First-principles data

Calculations on a surface Cu atom (bonded to H and 2 O; 0.6 Å below the adsorbate-free surface's top heavy atom) beside reacted SiH4 (split into SiH3 (on Cu and O) and H (on Cu)) on pristine Cu2O(111) (adsorbate coverage of 0.81 per nm²) with r2SCAN ΔSCF on r2SCAN+rVV10 geometries (remark: its lab check passed, but had no case like this; another termination may be more stable; the surface is metastable, as it has a lower form; includes a rearrangement of the slab; its calibration, in a metal, may not carry over; other products may be lower; less sure for a transition metal in a compound) yield a Cu 2p3/2 binding energy (referenced to the vacuum level of the adsorbate-free surface, calibrated to one measured line) of 937.54 eV.